IrMnSi2Sr2 (P-4m2, No. 115) by r2SCAN => calculated band gap 0.00 eV
Mo2O11P2 (P21/m, No. 11) by r2SCAN+rVV10 => calculated band gap 2.51 eV
F4KLa (I41/amd, No. 141) by HSE06 => calculated band gap 9.25 eV
BaSnF4 (P4/nmm) by r2SCAN+rVV10 => calculated band gap 3.79 eV
ThZnAsN (Cmc21) by HSE06+D3 => calculated band gap 1.54 eV
cubic perovskite CsCaCl3 (Pm-3m) by DD-r2SCANH with spin-orbit coupling => calculated band gap 8.82 eV
PbAlF5 (P2/c) by HSE06 => calculated band gap 7.00 eV
GeLaPt2 (Cmcm, No. 63) by r2SCAN => calculated band gap 0.00 eV
ThCo (Cmcm) by r2SCAN+rVV10 => calculated band gap 0.00 eV
B2O6RbV (Pmn21, No. 31) by HSE06 => calculated band gap 3.92 eV
Li3GaGeO5 (C2/m) by HSE06 => calculated band gap 5.91 eV
Ca3PrPd4 (P4/mmm) by r2SCAN (remark: 4f levels left out) => calculated band gap 0.00 eV